DFT results

Pd4InSb3, thin (010)-oriented layer, around 11 Å in thickness, indices relative to the ordered structure's axes, outermost Sb exchanged for As
functional: HISS+SOC
computed band gap: 0.00 eV

CrIn2TeO8 [#65]
functional: PBEsol+DMFT
computed band gap: 0.00 eV

Sc2In3La3O12 [#146]
functional: DFT-r2SCAN
computed band gap: 2.98 eV

YCuSTe [P21/c]
functional: HISS+SOC
computed band gap: 1.30 eV

CsBr2 [I4/mmm], (110) surface, 13.8 Å film
functional: DFT-HSE06
computed band gap: 3.21 eV

Fr3CuAg2Sb2 [C2/m]
functional: DD-r²SCANH
computed band gap: 2.10 eV

Sc2YN(11-20) surface [#166], 9.7 Å thick film
functional: DFT (LDA)
computed band gap: 0.00 eV

CoZrSi(100) surface [#62], 16.0 Å thick film
functional: DFT-PBEsol
computed band gap: 0.00 eV

Mo6W3Nb(010) surface [#11], 8.9 Å thick film
functional: DFT-HSE06
computed band gap: 0.00 eV

NbZr2Si2(100) surface [#127], 10.3 Å thick film
functional: HSEsol
computed band gap: 0.00 eV

Nb3Ge [#63]
functional: HSE12s
computed band gap: 0.00 eV
expt.: Nb3Ge (A15, Pm-3n): band gap 0 eV (a metal, no gap)

Ba4SbI5(010) surface [#12], 10.1 Å thick film
functional: HSE12
computed band gap: 2.11 eV

Sn4RhLa2(110) surface [#38], 4.8 Å thick film
functional: DFT-HSE06
computed band gap: 0.00 eV

BaY3Ru [P63/mmc]
functional: DFT-HSE06
computed band gap: 0.00 eV

Ni2PdPtFe2(110) surface [#123], 11.1 Å thick film
functional: DFT-HSE06
computed band gap: 0.00 eV

Ga4Ti2Ca(100) surface [#139], 3.4 Å thick film
functional: DFT-PBEsol
computed band gap: 0.00 eV

Na2CdSTe [P3m1], (11-20) surface, 9.1 Å film
functional: DFT-PBEsol
computed band gap: 1.78 eV

FrICl2 [R-3m], (11-20) surface, 9.5 Å film
functional: SG4
computed band gap: 2.19 eV

HfSc2Mg [#166]
functional: rVV10
computed band gap: 0.00 eV

ReNaF6(001) surface [#225], 4.2 Å thick film
functional: DFT-PBEsol
computed band gap: 0.00 eV

SnPb2CaTeS3 [#6]
functional: AM05
computed band gap: 0.44 eV

Ge4Si9C [Cm]
functional: HISS
remark: doubtful
computed band gap: 0.53 eV

SnPb4Se2Te3(010) surface [#12], 4.4 Å thick film
functional: DFT-PBEsol
computed band gap: 1.13 eV

Ba2N2F [#15]
functional: DFT-HSE06
computed band gap: 0.00 eV